DFT results

## adsorbate-free wurtzite-structure ZnO(10-10), ordered monolayer of the amine C8H19N (R-NH2 → RNH2*, R = octyl), packing density 3.98 molecules/nm², 2 per supercell
r²SCAN+rVV10 on rev-vdW-DF2 geometries results
remark: this kind of calculation missed its lab check; such changes were mostly too negative
Φ_coated − Φ_uncoated (step in E_vac at zero band bending): -2.46 eV

## bare Ti(0001), ordered monolayer of the amine C12H27N (R-NH2 → RNH2*, R = dodecyl), 5.39 molecules per nm², 2 per cell
BEEF-vdW on rev-vdW-DF2 geometries results
remark: this kind of calculation missed its lab check; r2SCAN+rVV10's magnetism here may be an artefact; such changes were mostly too negative; without spin, though the layer may be magnetic; its size may be too small, as electrons may leak into the layer
work function shift ΔΦ on coating: -2.67 eV

## clean copper (100) surface, ordered monolayer of the sulfonic acid C6H6O3S (R-SO3H → RSO3* + ½ H2, R = phenyl), packing density 5.26 molecules/nm², 2 per supercell
optB88-vdW on rev-vdW-DF2 geometries results
remark: this kind of calculation missed its lab check; such changes were mostly too negative; noisy by about 0.05 eV
work function shift ΔΦ on coating: -1.70 eV

## bare Ir(111), ordered monolayer of the phosphonic acid C6H6F9O3P (R-PO(OH)2 → RPO3H* + ½ H2, R = 1H,1H,2H,2H-perfluorohexyl), 3.14 molecules per nm², 2 per cell
r²SCAN+rVV10 on rev-vdW-DF2 geometries results
remark: this kind of calculation missed its lab check; such changes were mostly too negative
work function shift ΔΦ on coating: -0.31 eV

## bare θ-TaN(0001), Ta termination, ordered monolayer of the thiol C10H5F17S (R-SH → RS* + ½ H2, R = 1H,1H,2H,2H-perfluorodecyl), packing density 2.69 molecules/nm², 1 per supercell
BEEF-vdW on rev-vdW-DF2 geometries results
remark: this kind of calculation missed its lab check; such changes were mostly too negative
work function shift ΔΦ on coating: -0.65 eV

## unmodified NiAl (110) surface, ordered monolayer of the phosphonic acid C11H25O3P (R-PO(OH)2 → RPO3H* + ½ H2, R = undecyl), packing density 4.33 molecules/nm², 1 per supercell
BEEF-vdW on rev-vdW-DF2 geometries results
remark: this kind of calculation missed its lab check; such changes were mostly too negative
work function shift ΔΦ on coating: -1.84 eV

## clean platinum (111) surface, ordered monolayer of the phosphonic acid C8H19O3P (R-PO(OH)2 → RPO3* + H2, R = octyl), packing density 4.28 molecules/nm², 2 per supercell
rev-vdW-DF2 results
remark: this kind of calculation missed its lab check; such changes were mostly too negative
work function shift ΔΦ on coating: -1.58 eV

## clean palladium (111) surface, ordered monolayer of the phosphonic acid C8H19O3P (R-PO(OH)2 → RPO3H* + ½ H2, R = octyl), packing density 3.81 molecules/nm², 1 per supercell
optB88-vdW on rev-vdW-DF2 geometries results
remark: this kind of calculation missed its lab check; r2SCAN+rVV10's magnetism here may be an artefact; such changes were mostly too negative; noisy by about 0.05 eV; without spin, though the layer may be magnetic
work function shift ΔΦ on coating: -1.16 eV

## bare hexagonal La2O3(0001), ordered monolayer of the sulfonic acid C4H10O3S (R-SO3H → RSO3* + H*, R = butyl, H* on a surface anion), packing density 3.74 molecules/nm², 2 per supercell
rev-vdW-DF2 results
remark: this kind of calculation missed its lab check; such changes were mostly too negative; includes a rearrangement of the surface
Φ_coated − Φ_uncoated (step in E_vac at zero band bending): -0.74 eV

## bare monoclinic ZrO2(-111), ordered monolayer of the phosphonic acid C11H23O3P (R-PO(OH)2 → RPO3H* + H*, R = undec-10-enyl, H* on a surface anion), 4.51 molecules per nm², 2 per cell
r²SCAN+rVV10 on rev-vdW-DF2 geometries results
remark: this kind of calculation missed its lab check; such changes were mostly too negative; a proton has passed between the heads, so the equation gives their average form
Φ_coated − Φ_uncoated (step in E_vac at zero band bending): -0.71 eV

## bare rutile SnO2(110), ordered monolayer of the alcohol C8H18O (R-OH → RO* + H*, R = octyl, H* on a surface anion), 2.33 molecules per nm², 1 per cell
r²SCAN+rVV10 on rev-vdW-DF2 geometries results
remark: this kind of calculation missed its lab check; sensitive to the slab's thickness; such changes were mostly too negative
Φ_coated − Φ_uncoated (step in E_vac at zero band bending): -1.28 eV

## clean aluminum (111) surface, ordered monolayer of the thiol C8H18S (R-SH → RS* + ½ H2, R = octyl), packing density 4.84 molecules/nm², 1 per supercell
rev-vdW-DF2 results
remark: this kind of calculation missed its lab check; such changes were mostly too negative; a thicker slab binds a little more weakly
work function shift ΔΦ on coating: -0.86 eV

## clean molybdenum (110) surface, ordered monolayer of the alcohol C8H18O (R-OH → RO* + ½ H2, R = octyl), packing density 4.09 molecules/nm², 2 per supercell
optB88-vdW on rev-vdW-DF2 geometries results
remark: this kind of calculation missed its lab check; such changes were mostly too negative; noisy by about 0.05 eV
work function shift ΔΦ on coating: -1.95 eV

## unmodified TiN (100) surface, ordered monolayer of the sulfonic acid C8H18O3S (R-SO3H → RSO3* + ½ H2, R = octyl), packing density 4.48 molecules/nm², 2 per supercell
rev-vdW-DF2 results
remark: this kind of calculation missed its lab check; such changes were mostly too negative
work function shift ΔΦ on coating: 0.73 eV

## bare Rh(111), ordered monolayer of the phosphonic acid C6H6F9O3P (R-PO(OH)2 → RPO3H* + ½ H2, R = 1H,1H,2H,2H-perfluorohexyl), 2.68 molecules per nm², 1 per cell
rev-vdW-DF2 results
remark: this kind of calculation missed its lab check; such changes were mostly too negative
work function shift ΔΦ on coating: -0.09 eV

## clean cobalt (0001) surface, ordered monolayer of the alkyne C8H6 (R-C≡CH → RCC* + ½ H2, R = phenyl), packing density 3.17 molecules/nm², 1 per supercell
rev-vdW-DF2 results
remark: this kind of calculation missed its lab check; such changes were mostly too negative
work function shift ΔΦ on coating: -1.21 eV